Hf3TaFe8 (space group P3m1) was studied in r2SCAN, where its modulus of elasticity in shear equals 96 GPa and its elastic modulus (E) equals 238 GPa.

Within r2SCAN, K4PbO3(O2) (space group P-1) is found to have a magnetic moment of 0.00 μ_B/atom.

Within r2SCAN, CrIrO5 (space group C2) is found to have a bulk modulus B_0 of 168 GPa.

CoZnB (space group P-1) was studied in r2SCAN, where its maximum local magnetic moment equals 0.92 Bohr magnetons, its magnetisation μ_0M equals 0.00 T, its magnitude of the spin polarisation of the Fermi-level density of states equals 0.00 % and its min(E_non-FM) − E_FM equals -6 meV per magnetic atom.

ZnGa2GeAs4 (space group I-42m) was studied in derived from AFQMC on cohesion (with the RPA's size correction), where its correlation part of the cohesive energy equals 1.66 eV/atom.

Within r2SCAN, VMo2Cr (space group R-3m) is found to have a crystal density of 8.54 g/cm3, a signed distance to the hull of all other phases (positive above) of 103 meV atom⁻¹, a cohesive energy (E_coh) of 4.85 eV/atom and a D(E_F) of 0.37 per eV per atom.

Ca3MnGe4As2 (space group P-3m1) was studied in r2SCAN, where its ΔH_f equals -0.68 eV/atom.

Within r²SCAN+rVV10, CuTiTeO5 (space group P2_1/c) is found to have a maximum local magnetic moment of 0.66 Bohr magnetons, a magnetisation μ_0M of 0.00 T and a min(E_non-FM) − E_FM of -14.2 meV per magnetic atom.

NiCoSe4 (space group Pca2_1) was studied in r²SCAN+DMFT at 600 K with a fixed double counting, where its percentage of magnetic-ion-derived states at the poorer edge of the DMFT gap E_g, reported as 0 if E_g is zero or set by a wide band equals 0.00 %.

Within r²SCAN+rVV10, Ga2SiTe5 (space group P2_1) is found to have a ΔH_f of -0.24 eV/atom.

CaSc3O5 (space group Cmcm) was studied in HSE06, where its calculated band gap equals 0.00 eV.

Li2FeP4O12 (space group Pmna) was studied in HSE06, where its V/N equals 12.2 Å³/atom.